Calculated properties

When an F atom (in F5Mo; bonded to Mo, and to Zn of the surface; F-Mo 2.09 Å, F-surface Zn 1.94 Å) of reacted MoF6 (split into F5MoO (with O from the slab, on Zn) and F (on Zn)) on pristine wurtzite ZnO(10-10) (adsorbed at an areal density of 0.75/nm²) is calculated with HSE06 ΔSCF on r²SCAN+rVV10 geometries (remark: not checked against measurements; other products may be lower), the F 1s binding energy shift relative to F bonded to Mo in gas-phase MoF6 is -3.51 eV.
We ran HSE06 on Tc on Mg's site in MgO (space group Fm-3m) (charge +2, spin 3/2, about Oh symmetry, nucleus: Mg with 6 O at 2.05 to 2.15 Å, 3.04 Å from the atom with the most spin, mean of 12 alike) (remark: the isotropic part lacks core polarization) and found that its ²⁵Mg HFC principal component Aii (smallest in magnitude) is -0.38 MHz, its principal value of A(²⁵Mg) with the second-largest magnitude is -0.39 MHz and its magnesium-25 hyperfine interaction along the principal axis of strongest coupling is -0.89 MHz.
When Au on Al's site in wurtzite AlN (space group P63mc) (charge +1, spin 3/2, about C3v symmetry, nucleus: N with 3 Al at 1.89 to 1.90 Å and 1 Au at 2.12 Å, 2.12 Å from the atom with the most spin) is calculated with HSE06, the isotropic part of the nitrogen-14 hyperfine tensor is 5.87 MHz, the nitrogen-14 anisotropic hyperfine parameter (A∥ − a)/2 is 5.69 MHz, the CQ(¹⁴N) is 4.07 MHz, the asymmetry parameter η is 0.00, the atomic spin population (Voronoi partitioning) is 0.418 electrons and the site-projected net spin of s character (PAW sphere) is 0.012 electrons.
When the reaction GeH4(g) → GeH3* + H* (dissociative adsorption; GeH3 goes to the N atom and H to the Ga atom) at two top atoms that face each other across a trough (bare Ga and bare N) on unpassivated clean GaN(10-10) surface (surface supercell of 1.32 nm²) is calculated with transition-state theory on ωB97M-V//r²SCAN+rVV10 (remark: r2SCAN+rVV10 missed its lab check on barriers), the common logarithm of the barrier-crossing frequency per free site, in s⁻¹, from the gas at 1 Torr and 700 °C is 2.7, the common logarithm of the barrier-crossing frequency per free site, in s⁻¹, from the gas at 1 Torr and 900 °C is 2.8, the common logarithm of the barrier-crossing frequency per free site, in s⁻¹, from the gas at 1 Torr and 1100 °C is 2.8, the log10(k/s⁻¹) from the adsorbed state at 700 °C is 9.9, the log10(k/s⁻¹) from the adsorbed state at 900 °C is 10.3 and the log10(k/s⁻¹) from the adsorbed state at 1100 °C is 10.5.
We ran transition-state theory on rev-vdW-DF2//r²SCAN+rVV10 on the reaction Ge-H* + SiCl4 → Ge-Cl* + SiHCl3 (ligand's swap with surface hydrogen) on H-covered Ge(100)-(2×1) at 1 ML (one H per dimer atom) (surface supercell of 1.28 nm²) (remark: not checked against measurements) and found that its log10(k/s⁻¹) from the adsorbed state at 300 °C is 0.7 and its log10(k/s⁻¹) from the adsorbed state at 400 °C is 2.4.
When gaseous GaF(NH2) (name: amidofluorogallium) is calculated with G0W0@ωB97X-D3(BJ)//ωB97X-D3(BJ) (remark: not checked against measurements), the IE of occupied level 7, numbered from the top with degenerate levels merged is 14.4 eV, the IE of occupied level 8, numbered from the top with degenerate levels merged is 15.7 eV, the IE of occupied level 9, numbered from the top with degenerate levels merged is 16.3 eV, the IE of occupied level 10, numbered from the top with degenerate levels merged is 16.9 eV, the IE of occupied level 11, numbered from the top with degenerate levels merged is 26.1 eV and the IE of occupied level 12, numbered from the top with degenerate levels merged is 27.0 eV.
We ran r²SCAN on HSE06 geometries on Co_{Si} in sinoite (disilicon dinitride oxide) (charge -1, spin 2, about C1 symmetry, nucleus: N with 2 Si at 1.68 Å and 1 Co at 1.88 Å, 1.88 Å from the atom with the most spin, mean of 2 alike) and found that its CQ(¹⁴N) is -1.15 MHz and its atomic spin population (Voronoi partitioning) is 0.206 electrons.
We ran TASK on aluminum on the gallium site with added fluorine near the interface of a-Al2O3 on a-InGaZnO4 (d_int = 0.4 Å (in a-InGaZnO4, from interface #1)) (remark: one site in one model; a metastable level in HSE06; includes a wider rearrangement of the stack; involves a charge at which the stack's own anions bond to each other; the same calculation in HSE06 missed its lab check) and found that its Fermi level above the amorphous InGaZnO4 VBM at which charge states +2 and +1 have equal formation energy is 1.07 eV.